Computed values

Compound; Case; Method; Remark; E_seg vs. substitutional solute in bulk Mo (E_seg < 0: segregation favored) [eV]
Ag at the Σ11 (113)[1-10] symmetric tilt grain boundary in bcc Mo; substituting on the most compressed Mo site, one solute atom per 0.99 nm²; r2SCAN; this method missed its lab check; -0.57